Calculated properties

Nb2Pd [I4/mcm] was studied in DFT (r2SCAN), where its electronic density of states near the Fermi level (within about 0.2 eV) equals 1.036 states/eV per atom.

the (101) Hf4NbZn5 surface [P4/mmm] (d_slab = 9.8 Å) was studied in BEEF-vdW, where its electronic density of states near the Fermi level (within about 0.2 eV) equals 0.927 states/eV per atom.